Simulation summary

At the GGA-PBE level, wurtzite aluminium antimonide (+2.4% biaxial strain in the (0001) plane) shows a lowest optical phonon at the zone centre (negative if imaginary) of 49.80 cm⁻¹.
According to RPBE, trigonal AlGaP2 (space group P3m1) has a static permittivity of 11.